Calculated properties

* diamond(111), with one H on each top C atom, after adsorbing 2.3 H per nm², reaction H(g) → H(surface), 0.88 nm² cell: r²SCAN+rVV10 (remark: this method missed its lab check on metals; a rebuilt layer, which a real surface needn't reach) mean ΔE$_{rxn}$ from zero up to this coverage -1.24 eV
* amorphous In-Ga oxide (In:Ga = 3:1), In atom (neighbours O at 2.07, 2.09, 2.11 and 2.12 Å; nearest metal In at 3.11 Å; 2.48 Å from the defect) at an O vacancy (charge +2; the missing O was bonded to 3 In; nearest metals In at 2.5 Å, In at 2.6 Å, In at 2.9 Å, Ga at 3.1 Å and In at 3.2 Å): HSE06 ΔSCF on r²SCAN geometries (remark: not checked against measurements; a learned potential made the glass; includes a lasting rearrangement of the glass; without the cell's charged background, about 0.2 eV higher per unit of positive charge) In 3d XPS binding energy shift vs. the mean over In atoms in the defect-free film 0.80 eV
* (111) surface of β-PbF$_{2}$, reaction Pb* + 2 F* + 2 PMe3(g) → Pb vacancy + PbF2(PMe3)2(g) at a top Pb atom (originally bonded to 7 F), 1.35 nm² cell: HSE06-D3(BJ)//r²SCAN+rVV10 (remark: not checked against measurements; the vacancy's form may be peculiar to r2SCAN+rVV10) energy of the overall reaction per atom removed 1.63 eV
* adsorbate-free RuAl(110), ordered monolayer of the phosphonic acid C2H7O3P (R-PO(OH)2 → RPO3H* + ½ H2, R = ethyl), 3.19 molecules per nm², 2 per cell: optB88-vdW on rev-vdW-DF2 geometries (remark: not checked against measurements; r2SCAN+rVV10's magnetism here may be an artefact) average reaction energy per adsorbate (uncoated surface and gas as reference, negative = favourable) -2.27 eV
* amorphous In-Ga-Zn oxide (In:Ga:Zn = 1:2:1), O atom (bonded to 3 Ga; 3.06 Å from the defect) at interstitial H (charge +1; as a hydroxyl; nearest metals Ga at 2.5 Å, Ga at 2.5 Å, Zn at 2.9 Å, In at 3.0 Å and In at 4.0 Å): r2SCAN meta-GGA (remark: such values missed their lab check; a learned potential made the glass; includes a lasting rearrangement of the glass) nuclear quadrupole coupling constant C_Q of ¹⁷O 4.18 MHz, asymmetry parameter of the nuclear quadrupole interaction 0.78
* Ni$_{3}$Al (trinickel aluminide) (#221), Cl interstitial migration: PBEsol + harmonic transition-state theory on rescaled r²SCAN geometries and vibrations (remark: not checked against measurements; run without spin, though r2SCAN would give the crystal moments; the small cell strains the interstitial, raising its energy; the small cell strains the saddle, raising its energy; most of the impurity would be trapped at vacancies, so a measured diffusivity would be lower) log₁₀[D(100 °C)/(m² s⁻¹)] -24.5, log₁₀[D(400 °C)/(m² s⁻¹)] -16.4, log₁₀[D(800 °C)/(m² s⁻¹)] -12.7, log₁₀ of the diffusivity prefactor in m²/s at 400 °C -6.4
* beta-gallium oxide, Zr$_\text{Ga}$-Li$_\text{Ga}$ complex, charge +1, spin 1, on the Ga site with 4 O at a mean 1.84 Å and the Ga site with 6 O at a mean 2.00 Å, about C1 symmetry, nucleus: Zr with 6 O at 2.03 to 2.17 Å, part of the defect, 4.85 Å from the atom with the most spin: PBEsol on HSE06 geometries (remark: the isotropic part is numerically unsure by about 3 MHz; the isotropic part lacks core polarization) isotropic ⁹¹Zr HFCC 0.07 MHz
* hydroxyl-covered monoclinic ZrO$_{2}$($\bar{1}$11) with a bridging OH density of 4.5 × 10¹⁴ cm⁻², surface O atom (bonded to H and Zr, and to Ta of the adsorbate; donating an H bond to O; 0.9 Å above the adsorbate-free surface's top heavy atom) beside reacted Ta(NMe2)5 (turned into C10H31N5Ta (with H from the slab, on O)), coverage 0.75 per nm²: HSE06 ΔSCF on r²SCAN+rVV10 geometries (remark: its lab check passed, but had no case like this; other products may be lower) binding energy E$_{b}$ of the oxygen 1s level with respect to the vacuum level of the surface without adsorbates (calibrated to one measured line) 535.74 eV, O 1s relative binding energy (substrate line set to zero) 1.10 eV
* clean GaP(110) slab, etch step (*P)2(*PH)GaCl → the surface without it + GaCl(g) (GaCl leaving; once the site has reacted with 1 HCl), 1.25 nm² cell: RPBE//r²SCAN+rVV10 (remark: not checked against measurements; a spin crossing wasn't calculated; it's only for a move to another site; the saddle may be that of another motion) overall energy barrier, desorption included (largest energy rise from any state to any later state) 2.63 eV
* gas-phase dissociation SnCl3(OMe) → SnCl2(OMe) + Cl: CCSD(T)//ωB97X-D3(BJ) (remark: not checked against measurements) ΔE$_{diss}$(0 K) 3.64 eV
* MoO$_{2}$F$_{2}$ + SiH$_{2}$I$_{2}$ → MoO$_{2}$FI + SiH$_{2}$FI (gas-phase ligand exchange): ωB97M-V//ωB97X-D3(BJ) (remark: not checked against measurements) reaction enthalpy ΔH$_{r}$ (298 K) -50.7 kJ mol⁻¹, reaction free energy ΔG at 100 °C and 1 bar -55.4 kJ mol⁻¹, reaction free energy ΔG at 200 °C and 1 bar -56.7 kJ mol⁻¹, reaction free energy ΔG at 300 °C and 1 bar -58.1 kJ mol⁻¹, reaction free energy ΔG at 400 °C and 1 bar -59.4 kJ mol⁻¹
* MoI$_{4}$ adsorbed on (112)-oriented, Si-terminated tetragonal MoSi$_{2}$ after prior adsorption of 5.6 I atoms/nm², 1.24 nm² cell: rev-vdW-DF2 (remark: the surface itself rearranges; an adsorbed state may be short-lived; the search may have missed a lower arrangement of the layer) q$_{ads}$ (Bader) 0.05 e, work-function difference between the surface with and without the adsorbate -0.15 eV, highest adsorbate normal-mode frequency (harmonic approximation) 262 cm-1
* amorphous In-Ga-Zn-O (In:Ga:Zn = 3:1:1), In atom (bonded to 4 O at 2.01 to 2.08 Å), defect-free, quenched sample 8: HSE06 on r²SCAN geometries (remark: such values missed their lab check, which had only other elements; a learned potential made the glass) ¹¹⁵In NQCC (C_Q) -148 MHz
* wurtzite GaN (P63mc), Cd on Ga's site next to Zn on Ga's site, net spin 1 μB at charge -1 and 0 μB at charge -2, in a metastable form at charge -2: HISS (remark: the pair isn't bound at some charges; this method missed its lab check) double acceptor level (-2/-1) above E$_{v}$ 1.58 eV, double acceptor level (-2/-1) below E$_{c}$ 2.48 eV
* O vacancy with added F near the interface of monoclinic HfO$_{2}$(001) on amorphous SiO$_{2}$, 5.9 Å into the monoclinic HfO2 from interface 1: HSE06 hybrid DFT (remark: one site in one model) M$_{tot}$ (spin) for charge state +1 0.00 Bohr magnetons, d(F–Hf), shortest bond of the F atom, q = +1 2.147 Å, IAO charge of the F atom, charge state +1 -0.47 e
* the reaction Al(CH3)Cl2* → Al(CH3)Cl* + Cl* on Al/Cu-terminated η2-CuAl(001) (axes b < c < a): optB88-vdW//rev-vdW-DF2 (remark: this method puts whole depositions too far uphill) ΔE$_{r}$ (each adsorbed species calculated separately) 0.18 eV
* polar orthorhombic (Pca21) Hf$_{0.25}$Zr$_{0.75}$O$_{2}$ with La on 6.25% of the cation sites and compensating vacancies on 1.56% of the O sites, stress-free, one quasi-random Zr23Hf7La2O63 cell, uniform polarization reversal through the tetragonal structure: r²SCAN+rVV10 (remark: not checked against measurements) polarization reversal barrier 54.0 meV per formula unit, energy of the polarization-reversed state with respect to the starting state, for a fixed dopant arrangement 42.3 meV per formula unit, c-axis spontaneous polarization, half the polarization change on switching 46.8 μC/cm2
* cubic Y2O3 (Ia-3), Ca on Y's site next to Hf on Y's site, charge +1, spin 1/2, on the Y site with 6 O at a mean 2.28 Å and the Y site with 6 O at a mean 2.28 Å, about C1 symmetry, nucleus: Hf with 6 O at 2.06 to 2.21 Å, part of the defect, 5.6 Å from the atom with the most spin: DD-PBE0 on HSE06 geometries (remark: the isotropic part lacks core polarization) A$_{iso}$(¹⁷⁷Hf) -0.07 MHz, ¹⁷⁷Hf dipolar HFC A$_{dip}$ (A∥ = A$_{iso}$ + 2A_dip) 0.01 MHz
* SiHI$_{2}$ adsorbate on the NiSi(111) slab with mixed Ni–Si termination and a pre-existing adlayer of 8.6 CO units per nm², 1.16 nm² cell: rev-vdW-DF2 (remark: the layer rearranges into a higher form than its reference, and a lower one may exist) q$_{ads}$ (Bader) 0.07 e, work-function difference between the surface with and without the adsorbate -0.07 eV, highest adsorbate normal-mode frequency (harmonic approximation) 2146 cm-1
* amorphous In-Ga-Zn-O (In:Ga:Zn = 1:3:6), Zn atom (bonded to 5 O; to 4 O without the defect; 3.74 Å from the defect) at an O vacancy holding one H (charge +1; as H on metal; the missing O was bonded to 1 Ga and 3 Zn; nearest metals Ga at 1.7 Å, Zn at 2.0 Å, Zn at 2.1 Å, Zn at 2.6 Å and Zn at 3.4 Å): LAK on r²SCAN geometries (remark: such values missed their lab check; a learned potential made the glass) ⁶⁷Zn quadrupolar coupling constant C_Q 14.5 MHz
* cluster of 4 bismuth atoms on the molybdenum (110) surface with half a monolayer of oxygen ordered (2×1) in threefold hollow sites, lowest flat-lying form: r²SCAN+rVV10 (remark: the flat form isn't level) minimum Bi–Bi distance within the cluster 3.03 Å, shortest distance to a surface O atom 2.20 Å, Q$_{Bader}$ of the cluster 0.52 e, net spin magnetisation of the cluster by Hirshfeld partitioning 0.0 Bohr magnetons, cluster adhesion energy referenced to the unrelaxed gas-phase cluster in its supported shape (positive means bound) 6.26 eV
* the reaction Rh(cod)(Cp)* → Rh(Cp)* + cod* on Rh(211) precovered with 11.2 H per nm², 1.78 nm² cell, cod: 1,5-cyclooctadiene: harmonic transition-state theory on optB88-vdW//rev-vdW-DF2 (remark: the same calculation in rev-vdW-DF2 missed its lab check on clean surfaces' barriers; an adsorbate's ring lies on the surface, and has nearly left its metal; DFT didn't follow the whole path; may be too fast, as any rise to the separated fragments isn't counted) log10(k$_{f}$/s⁻¹) at 200 °C -6.1, log10(k$_{f}$/s⁻¹) at 300 °C -2.7, log10(k$_{f}$/s⁻¹) at 400 °C -0.3
* interstitial Ca in Si-rich a-SiN:H (13 at.% H), charge 0, mean over cells: r2SCAN meta-GGA (remark: the glass is a bond-switching model) net magnetic moment (spin) before the hop 0.0 Bohr magnetons, Ca nearest-neighbor distance before migration 2.15 Å, strain energy of the glass in the initial state of migration 4.93 eV
* AlN(10$\bar{1}$0) surface with every topmost Al capped by one NH$_{2}$ and every topmost N by one H, F atom (in F5W; bonded to W; accepting an H bond from N) of reacted WF6 (split into F5H2NW (with NH2 from the slab, on N) and F (on Al)), coverage 1.08 per nm²: HSE06 ΔSCF on r²SCAN+rVV10 geometries (remark: its lab check passed, but had no case like this; other products may be lower) binding energy E$_{b}$ of the fluorine 1s level with respect to the vacuum level of the surface without adsorbates (calibrated to one measured line) 689.72 eV
* hydrogen interstitial (H_i) in amorphous In-Sb oxide with In:Sb = 5:1, mean over sites: r2SCAN meta-GGA (remark: a learned potential made the glass; not checked against measurements; the RPA puts such levels lower in energy) (+1/-1) CTL below the CBM (hydridic H only at charge -1) -1.57 eV
* gaseous AlEt, name: ethylaluminium: binary-encounter-Bethe (BEB) theory on G0W0 levels//ωB97X-D3(BJ) (remark: not checked against measurements) total cross section for ionization by electron impact at 50 eV 10.2 Å², total cross section for ionization by electron impact at 70 eV 10.2 Å², total cross section for ionization by electron impact at 100 eV 9.49 Å², total cross section for ionization by electron impact at 200 eV 7.07 Å², total cross section for ionization by electron impact at 500 eV 3.96 Å², total cross section for ionization by electron impact at 1000 eV 2.35 Å²
* polar orthorhombic (Pca21) HfO2 with La on 6.25% of the cation sites and compensating vacancies on 1.56% of the O sites, with the dopants filling adjacent cation planes in turn, normal to the polar phase's c axis, stress-free, Hf30La2O63 cell: DFT (PBEsol) direction-averaged clamped-strain static permittivity 23.3, low-frequency dielectric constant along [100], the long axis, at constant strain 20.9, constant-strain static dielectric constant, b-axis component 24.9, polar-axis (c) static dielectric constant, strain-clamped 24.0
* the reaction NiCp(NO)* → Ni(NO)* + (Cp)* on Al/Ni-terminated NiAl(110) precovered with 2.1 CH3CH(CH2)CH3 per nm², 0.94 nm² cell: harmonic transition-state theory on r²SCAN+rVV10//rev-vdW-DF2 (remark: the same calculation in rev-vdW-DF2 missed its lab check on clean surfaces' barriers; a lower path may have been missed; DFT didn't follow the whole path; may be too fast, as any rise to the separated fragments isn't counted) log10(k$_{f}$/s⁻¹) at 200 °C -12.5, log10(k$_{f}$/s⁻¹) at 300 °C -7.9, log10(k$_{f}$/s⁻¹) at 400 °C -4.7, common logarithm of the reaction probability per surface collision from the gas phase at 300 °C, layer blocking not included -1.2
* reaction ScSi(s) + SiHCl3(g) → ScCl3(s) + 2 Si(s) + 1/2 H2(g): rev-vdW-DF2 (remark: not checked against measurements) electronic reaction energy ΔE$_{r}$ -2.81 eV, free energy change of the reaction at 200 °C, 1 bar of each gas -2.22 eV, free energy change of the reaction at 300 °C, 1 bar of each gas -2.10 eV, free energy change of the reaction at 400 °C, 1 bar of each gas -1.99 eV
* F-passivated Si(111) slab, one F per top Si atom, with 6.9 F per square nanometre adsorbed on it, removal of one surface atom as SiF4(g), 1.15 nm² cell: HSE06//r²SCAN+rVV10 (remark: not checked against measurements; a rebuilt layer, which a real surface needn't reach; an upper bound) E$_{rem}$, lowest value among the sites found, any ligands sourced from the surface 0.39 eV
* amorphous In-Zn mixed oxide with a molar In-to-Zn ratio of 5:1, In atom (with a share of the trapped electrons; neighbours O at 2.16, 2.26, 2.26 and 2.37 Å; H at 2.21 Å; nearest metal In at 2.77 Å; 1.86 Å from the defect) at an O vacancy holding one H (charge -1; as H on metal; the missing O was bonded to 4 In; nearest metals In at 1.9 Å, In at 2.0 Å, In at 2.3 Å, In at 2.9 Å and Zn at 3.7 Å): HSE06 on r²SCAN geometries (remark: such values missed their lab check, which had only other elements; a learned potential made the glass; it may ionize in a larger cell; metals trap two of the electrons, and in HSE06 such forms are almost never as stable as charge +1) ¹¹⁵In NQCC (C_Q) -320 MHz, asymmetry parameter of the nuclear quadrupole interaction 0.30
* MgO (magnesium oxide), Tc$_\text{Mg}$, charge 0, spin 1/2, about D4h symmetry, nucleus: O with 5 Mg at 2.03 to 2.09 Å and 1 Tc at 2.21 Å, 2.21 Å from the atom with the most spin, mean of 2 alike: r²SCAN on HSE06 geometries (remark: in a test radical the isotropic part was over 25% off the all-electron value) ¹⁷O isotropic hyperfine coupling constant 0.95 MHz, ¹⁷O anisotropic HFCC A$_{aniso}$ (A∥ = A$_{iso}$ + 2A_aniso) 0.13 MHz